Simulation summary

Y5ScN6 (space group C2/m), at 300 K / r2SCAN / frequency below which heat is carried (50%) 89 cm-1 / frequency below which heat is carried (90%) 242 cm-1
Al$_6$B$_4$Cu$_2$O$_{17}$ (space group Cm), at 300 kelvin / r2SCAN / frequency below which heat is carried (50%) 64 cm-1 / frequency below which heat is carried (90%) 389 cm-1